First-principles data

formula  system  functional  remark  N 1s binding energy (referenced to the vacuum level of the adsorbate-free surface, calibrated to one measured line) [eV]  N 1s binding energy shift relative to the substrate peak [eV]
bare β-Si$_{3}$N$_{4}$ (0001) surface  surface N atom (bonded to H and 2 Si; donating an H bond to O; 0.3 Å below the adsorbate-free surface's top heavy atom) beside reacted acetylacetone (enol) (split into C5H7O2 (on N and Si) and H (on N)), at a coverage of 0.67/nm²  PBEsol ΔSCF on r2SCAN+rVV10 geometries  its lab check passed, but had no case like this; the surface is metastable, as it has a lower form; other products may be lower  403.23  0.42